formula  case  functional  remark  sum of the two in-plane components of the infrared intensity per cell [km/mol]
a-SiO$_{2}$ surface at a coverage of 4.1 OH/nm²  band of the O-C stretch of CH3 bonded to O (mixed with the bend of OH bonded to Si; the highest in wavenumber of 3 such; one mode per cell) at the reacting site before the step O-H* + O-Hf(OMe)3* → (O)2Hf(OMe)2* + MeOH (earlier: Hf(OMe)4 monomer binds at O-H and loses OMe as MeOH), 1.5 nm² cell  PBEsol  not checked against measurements; one small patch, and a learned potential made the glass; rough, from few k-points  260